DFT results

L12 Pd$_{3}$Sn (Pm$\bar{3}$m, #221)
functional: LDA
formation energy: -0.55 eV per atom